DFT results

Task: estimate the r²SCAN+rVV10 result for wurtzite AlN alloyed with Hf at 8.33% of the metal sites and C at 8.33% of the non-metal sites (zero external stress, random alloy modelled by one Al44Hf4C4N44 SQS).
Answer: mean basal-plane Born effective charge of C (⊥ c) -2.50 e and mean BEC of C along c -3.39 e